With r2SCAN with HSE06 band edges, we obtain for Zn on Zr's site in HfZrO4 in P21 (an ordered alloy, in the growth that favours it most, with chemical potentials relative to the elements of -2.18 eV for Zn and -9.04 eV for Zr) (remark: not checked against measurements) a formation energy with Fermi level at valence band top (charge 0) of 3.46 eV, a formation energy with Fermi level at valence band top (charge -2) of 5.97 eV and a formation energy with Fermi level in mid gap of 0.26 eV.

With r2SCAN+rVV10 with HSE06 band edges, we obtain for a Ta_{i} center in ordered AlSb0.5As0.5 in P-4m2 (ordered alloy, under the most favorable growth conditions for the defect, Δμ_Ta = -0.44 eV relative to the elemental phase) (remark: a lower state may be missing; not checked against measurements) a formation energy with Fermi level at valence band top (charge +2) of 1.88 eV, a formation energy with Fermi level at valence band top (charge +1) of 2.65 eV, a formation energy with Fermi level at valence band top (charge 0) of 3.83 eV, a formation energy with Fermi level at valence band top (charge -1) of 5.50 eV and a formation energy with Fermi level in mid gap of 3.21 eV.

With r2SCAN+rVV10 with HSE06 band edges, we obtain for a N_{i} center in 2H-MoTe2 in P63/mmc (growth conditions chosen to minimise the dopant's formation energy, N chemical potential -1.03 eV referenced to the element) (remark: a lower state may be missing; the defect may not keep this charge in a larger cell; not checked against measurements) a formation energy with Fermi level at valence band top (charge +3) of 3.15 eV.

With r2SCAN with HSE06 band edges, we obtain for C on La's site in cubic La2O3 in Ia-3 (on the 24d site with 6 O neighbours at a mean 2.45 Å, in the growth that favours it most, with chemical potentials relative to the elements of 0 eV for C and -4.7 eV for La) (remark: a lower state may be missing; not checked against measurements) a formation energy with Fermi level at valence band top (charge +1) of 0.27 eV, a formation energy with Fermi level at valence band top (charge -1) of 7.01 eV and a formation energy with Fermi level in mid gap of 2.73 eV.

With r2SCAN+rVV10 with HSE06 band edges, we obtain for a Mn_{i} center in CdI2-type HfS2 (growth conditions chosen to minimise the dopant's formation energy, Mn chemical potential -0.48 eV referenced to the element) (remark: a lower state may be missing; not converged with the cell's size; not checked against measurements) a formation energy with Fermi level at valence band top (charge +4) of -2.69 eV.

Calculations on a Br_{Sb} center in InSb (optimal growth conditions for doping, Br at -1.27 eV and Sb at -0.2 eV on a chemical-potential scale where the pure elements are 0) with r2SCAN+rVV10 with HSE06 band edges + a hydrogenic model with r2SCAN's band mass (remark: an unsure finite-size correction; not checked against measurements) yield a formation energy with Fermi level at valence band top (charge +1) of 0.86 eV and a formation energy with Fermi level at valence band top (charge 0) of 1.22 eV.

With hybrid DFT (HSE06), we obtain for Ir on Ti's site in Pb2ZrTiO6 in R3m (with the pure elements as reservoirs) (remark: a hybrid suits this metal reservoir poorly; not checked against measurements) a formation energy with Fermi level at valence band top (charge -1) of 9.65 eV and a formation energy with Fermi level at valence band top (charge -5) of 22.21 eV.

With r2SCAN with HSE06 band edges, we obtain for Co on Dy's site in Dy2O3 in Ia-3 (on the 8a site with 6 O neighbours at a mean 2.28 Å, in the growth that favours it most, with chemical potentials relative to the elements of -1.86 eV for Co and -7.83 eV for Dy) (remark: an unsure finite-size correction; the guest's 4f shell is frozen; not checked against measurements) a formation energy with Fermi level at valence band top (charge -4) of 20.81 eV.

Calculations on Pd on Ga's site in GaAlSb2 in P-4m2 (an ordered alloy, in the growth that favours it most, with chemical potentials relative to the elements of -1.36 eV for Pd and -0.41 eV for Ga) with r2SCAN+rVV10 with HSE06 band edges (remark: not checked against measurements) yield a formation energy with Fermi level at valence band top (charge -2) of 3.95 eV and a formation energy with Fermi level at valence band top (charge -3) of 5.44 eV.

With r2SCAN with HSE06 band edges, we obtain for an Ar_{i} center in alpha-quartz GeO2 in P3121 (growth conditions chosen to minimise the dopant's formation energy, Ar chemical potential 0 eV referenced to the element) (remark: a lower state may be missing; not checked against measurements) a formation energy with Fermi level at valence band top (charge +1) of 1.48 eV, a formation energy with Fermi level at valence band top (charge 0) of 2.74 eV and a formation energy with Fermi level in mid gap of 2.74 eV.

Calculations on interstitial Au in α-GeTe in R3m (with the pure elements as reservoirs) with hybrid DFT (HSE06) (remark: a lower state may be missing; not checked against measurements) yield a formation energy with Fermi level at valence band top (charge -1) of 1.95 eV.

With hybrid DFT (HSE06), we obtain for a N_{i} center in monoclinic ZrO2 in P21/c (chemical potentials referenced to the elemental phases) (remark: a lower state may be missing; not checked against measurements) a formation energy with Fermi level at valence band top (charge +2) of -0.11 eV.